Computed values

With PBEsol, we obtain for Mn2Fe2Ni3 (R3m) a magnetic moment of 0.5 Bohr magnetons per atom.

Calculations on Sr2VNbO6 (C2/m) (spins ferromagnetic) with PBEsol yield a magnetic moment of 0.1 Bohr magnetons per atom.

With r2SCAN, we obtain for cubic WCu₇ (Fm3̄m, No. 225) (in the WCo₇ lattice) a magnetic moment of 0.2 Bohr magnetons per atom.

Calculations on tetragonal MnCu₄Hg₅ (P4/mmm, No. 123) (+2.4% equibiaxial strain in (001)) with r2SCAN yield a magnetic moment of 0.4 Bohr magnetons per atom.

Calculations on tetragonal MgWCo₄Ga₂ (P4/mmm, No. 123) with AM05 yield a magnetic moment of 0.3 Bohr magnetons per atom.

With HSE06, we obtain for trigonal RbMoTeO₆ (P3̄1m, No. 162) a magnetic moment of 0.1 Bohr magnetons per atom.

With WC, we obtain for tetragonal NbNi₂Fe (P4/mmm, No. 123) a magnetic moment of 0.5 Bohr magnetons per atom.

Calculations on tetragonal FeNi₂Pd₂Cu₃ (P4mm, No. 99) with PBEsol+SOC yield a magnetic moment of 0.5 Bohr magnetons per atom.

Calculations on hexagonal NbMo₂Se₄Te₂ (P6̄m2, No. 187) (uniaxially strained by +0.8% along [112̄0]) with TM yield a magnetic moment of 0.1 Bohr magnetons per atom.

With WC, we obtain for trigonal Fe₅Si (P3̄m1, No. 164) a magnetic moment of 1.6 Bohr magnetons per atom.

Calculations on monoclinic NaMnHf₂F₁₁ (C2/m, No. 12) with r2SCAN yield a magnetic moment of 0.3 Bohr magnetons per atom.

Calculations on tetragonal ScFe₂AlO₆ (P4/mmm, No. 123) with HSEsol yield a magnetic moment of 0.8 Bohr magnetons per atom.